First-principles data

With HSE06, we obtain for Ca2C4N4Se3S [P1] a highest Γ-point phonon frequency of the simulation cell of 2124 cm⁻¹.
With PET-OMat-S (machine-learned potential), we obtain for B12SiC [R3m] a bulk modulus K of 200 GPa.
With MACE-MPA-0 (machine-learned potential), we obtain for In2CoSn [P63/mmc] (remark: without LO-TO splitting) a highest-frequency Γ mode without LO–TO splitting of 142 cm⁻¹.
Calculations on Pd2Ag2Al [Fmmm, no. 69] with PBEsol yield an atomic volume of 15 Å³/atom.